With GGA-PBEsol, we obtain for TaW3C2N2 in P3m1 a B0 of 385 GPa. Calculations on GeSi5 in I-4m2 (-1% uniaxial strain along [110]) with GFN1-xTB (tight binding) yield a volume of 22.3 Å^3/atom. Calculations on AuSn2 in Pnnm with TPSS yield a density of states within about 0.2 eV of the Fermi energy of 0.374 states/eV per atom. With r²SCAN, we obtain for HfTi3P4 in Pm-3m a density of states within about 0.2 eV of the Fermi energy of 0.598 states/eV per atom.